DFT results

Crystal  Case  Theory  Remark  Quadrupole coupling C_Q of ¹¹⁵In [MHz]
low-density amorphous InGaZnO<sub>4</sub> (5.24 g/cm³)  In atom (bonded to 6 O; 3.59 Å from the defect) at an O vacancy (charge 0; the missing O was bonded to 2 In and 1 Ga; nearest metals In at 1.7 Å, In at 1.8 Å, Ga at 2.2 Å, Ga at 2.9 Å and In at 3.4 Å)  LAK on r2SCAN geometries  such values missed their lab check, which had only other elements; a learned potential made the glass; the sign means little, as η is near 1  230